Computed values

one Ni atom on free-standing monolayer 1H-WSe2 with two Se vacancies, one in each face and as close as they can be by RPBE on r2SCAN+rVV10 geometries (remark: the same calculation in r2SCAN+rVV10 missed its lab check) => Eb at the lowest-energy site, relative to the free atom (positive = bound) 3.35 eV, saddle-point energy for permeation relative to the free atom -1.20 eV, energy at the most stable site relative to an adatom on the pristine sheet -1.34 eV, energy difference between the penetration transition state and an adatom on the pristine sheet, positive if the transition state is higher 0.81 eV
one Mn atom on free-standing monolayer 1H-WS2 with two neighbouring empty S columns by r2SCAN+rVV10 (remark: this method missed its lab check) => Eb at the lowest-energy site, relative to the free atom (positive = bound) 3.21 eV, saddle-point energy for permeation relative to the free atom -0.49 eV, energy change on moving one Mn atom from the bulk to its most stable site 0.25 eV, energy of the penetration transition state referenced to bulk Mn 2.97 eV, energy at the most stable site relative to an adatom on the pristine sheet -2.58 eV, energy difference between the penetration transition state and an adatom on the pristine sheet, positive if the transition state is higher 0.14 eV
Cu (copper) in #225, Mg_Cu-B_i pair, cell with 108 lattice sites, defect–defect distance 2.90 Å, 3 bridging host atoms, B 6-fold coordinated to Cu by RPBE on rescaled r2SCAN geometries (remark: not checked against measurements; the lone B has another site of nearly the same energy) => Eb (positive if bound) 0.164 eV
single Ta atom on Se-deficient freestanding monolayer 1H-MoSe2, one Se atom removed from the top surface by HSE06+rVV10 on r2SCAN+rVV10 geometries (remark: the same calculation in r2SCAN+rVV10 missed its lab check) => Eb at the lowest-energy site, relative to the free atom (positive = bound) 6.57 eV, energy at the most stable site relative to an adatom on the pristine sheet -4.17 eV